Simulation summary

## ZrO2 (P4/nmm), (100) surface plane
r²SCAN results
surface formation energy: 0.52 J/m2
expt.: ZrO2 (amorphous): mean surface energy = 0.7 J/m² (surface enthalpy, derived from experimental data)

## Zn5MnO5(OH)6F (P3m1), (11-20) surface plane, no spin
r²SCAN results
surface formation energy: 0.35 J/m2

## Zr4Sb3 (I-43d), (310) surface plane
r²SCAN results
surface formation energy: 1.17 J/m2

## Er4MgCo (F-43m), (100) surface plane, no spin
r²SCAN results
surface formation energy: 1.16 J/m2

## Ta3BN (Cmcm), (130) surface plane
r²SCAN results
surface formation energy: 2.40 J/m2

## SrCu2S2 (I41/amd), (100) surface plane
r²SCAN results
surface formation energy: 0.43 J/m2

## Hf2TeBr2 (P63/mmc), (0001) surface plane
r²SCAN results
surface formation energy: 0.03 J/m2

## K5Ti6Te12 (C2/m), (13-3) surface plane
r2SCAN+rVV10 results
surface formation energy: 0.30 J/m2

## CoBe2Si (Fm-3m), (100) surface plane, no spin
r²SCAN results
remark: perhaps lowered by a distortion
surface formation energy: 0.90 J/m2

## YFe3Co2 (P6/mmm), (30-31) surface plane
r²SCAN results
surface formation energy: 2.08 J/m2

## Na3MoN3 (Cmc21), (111) surface
r²SCAN results
remark: may be polar
surface formation energy: 1.08 J/m2

## TaMnFe2OsGe (Cmc21), (100) surface plane
r2SCAN+rVV10 results
surface formation energy: 2.56 J/m2

## MnO (P42/mnm), (100) surface
r2SCAN+U results
surface formation energy: 0.80 J/m2

## Hf2Si (I4/mcm), (312) surface plane
r²SCAN results
surface formation energy: 2.34 J/m2

## CsNdHgPo3 (Cmcm), (010) surface plane
r2SCAN+rVV10 results
surface formation energy: 0.25 J/m2

## CsAg(NO3)F (P-6m2), (11-21) surface plane
r²SCAN results
surface formation energy: 0.19 J/m2

## HfMn3Co3Ru (R-3m), (10-11) surface plane
r²SCAN results
surface formation energy: 2.27 J/m2

## TcNi2B2 (C2/m), (100) surface, no spin
r²SCAN results
surface formation energy: 2.58 J/m2

## CuGaSe2 (P-4m2), (001) surface
r²SCAN results
surface formation energy: 0.38 J/m2

## Sb2Te2S (Pnma), (100) surface plane
r2SCAN+rVV10 results
surface formation energy: 0.17 J/m2

## Y2Mn4C5 (C2/m), (100) surface plane
r²SCAN results
surface formation energy: 1.59 J/m2

## Cs4SiTe4 (P-43n), (110) surface plane
r²SCAN results
surface formation energy: 0.31 J/m2

## MgB2C6 (P21/c), (001) surface plane
r²SCAN results
surface formation energy: 0.87 J/m2

## MnSb2 (Pa-3), (111) surface plane
r²SCAN results
surface formation energy: 0.59 J/m2

## Heusler Co2MnSb, (331) surface plane
r²SCAN results
surface formation energy: 1.83 J/m2

## Pt2In3Al (Ibam), (011) surface plane
r²SCAN results
surface formation energy: 1.02 J/m2

## Ca2MgS3 (P-3m1), (10-12) surface plane
r²SCAN results
surface formation energy: 0.48 J/m2

## Y2MgS4 (I-4m2), (001) surface
r2SCAN+rVV10 results
surface formation energy: 0.72 J/m2

## Cs3MgInSn3 (Pnma), (010) surface plane
r²SCAN results
surface formation energy: 0.19 J/m2

## Cs3SiTe3 (C2/m), (11-1) surface plane
r²SCAN results
surface formation energy: 0.24 J/m2

## Zr6Co2C5N (Pmmm), (120) surface
GGA-PBEsol results
surface formation energy: 1.76 J/m2

## VCr2P3 (P63/mcm), (11-22) surface plane
r²SCAN results
surface formation energy: 1.51 J/m2